Calculated properties

Q: What does r2SCAN+D3(BJ)-ATM give for the point defect Cd(In) (site 1 of 2) in SnIn3Pd12 (P4/mmm, #123) (on 1 of 6 sublattice sites)?
A: The ΔE_sub is 0.83 eV.

Q: What does GGA-PBEsol give for the (110) face of InZnY2 (Fm-3m, #225) (film thickness 10.3 Å) (remark: doubtful)?
A: The DOS near E_F (about ±0.2 eV) is 0.954 states/eV per atom.

Q: What does TASK give for ZnCdMgSe3 (P3m1, #156)?
A: The reciprocal of the direction-averaged inverse hole effective mass is 0.481 m₀.

Task: estimate the MACE-MPA-0 (machine-learned potential) result for ZnMg2BN3 (P6_3/mmc, #194).
Answer: C44 35.36 GPa and polycrystalline Poisson's ratio ν (Hill average) 0.307

Task: estimate the optB88-vdW result for the (101) surface of Nb4GaGe (P4/mcc) (10.0 Å film).
Answer: calculated energy gap 0.00 eV

Q: What does HSE give for the point defect S(P) in Zn2Si2PAs3 (C2, #5) (on 1 of 4 sublattice sites) (remark: doubtful: the k-mesh, or the interpolation on it, may be too coarse)?
A: The calculated maximum gap around the Fermi energy is 1.454 eV.

Q: What does r²SCAN give for a neutral Sb interstitial in CaTlSbCl6 (P312) (27-atom cell)?
A: The net spin magnetisation per cell is 1 Bohr magnetons and the highest spin moment of any atom is 0.348 Bohr magnetons.

Task: estimate the PBEsol+DMFT result for the (100) face of CrBaS2 (P4/nmm, #129) (film thickness 9.1 Å).
Answer: largest lasting magnetic moment of any d shell in the paramagnetic regime 4.108 Bohr magnetons and max. instantaneous d moment 4.219 Bohr magnetons

Task: estimate the MVS result for Mo2NbSi6 (C222, #21).
Answer: DOS near E_F (about ±0.4 eV) 0.238 states/eV per atom

Q: What does HSE give for the point defect B(Sn) in alpha-PbO2-type stannic oxide (Pbcn, #60) (on 1 of 8 sublattice sites)?
A: The ΔE_sub is 2.67 eV.

Q: What does r²SCAN give for Cu3KSe2 (C2/m, #12)?
A: The calculated maximum gap around the Fermi energy is 0.391 eV and the calculated energy gap between occupied and unoccupied states is 0.391 eV.

Q: What does HSE give for the (101) face of Zn2Pd3Ti (P4/mmm, #123) (film thickness 11.0 Å) (remark: doubtful: it includes the strain energy of another functional's geometry)?
A: The surface energy γ is 1.66 J/m².